formula & case & method & remark & ΔBE(O 1s) relative to the O mean in the defect-free film [eV] \\
\hline
amorphous InGaZnO4 & O atom (of a hydroxyl; neighbours Zn at 1.98 Å (which has 4 O), In at 2.32 Å (6 O), In at 2.37 Å (7 O); H at 0.990 Å; 0.99 Å from the defect) at interstitial H (charge -1; as a hydroxyl; nearest metals In at 2.6 Å, Zn at 2.6 Å, Ga at 2.7 Å, In at 2.7 Å and In at 2.7 Å) & r2SCAN ΔSCF & a learned potential made the glass; metals trap two of the electrons, and in HSE06 such forms are almost never as stable as charge +1; without the cell's charged background, about 0.2 eV higher per unit of positive charge & 0.00 \\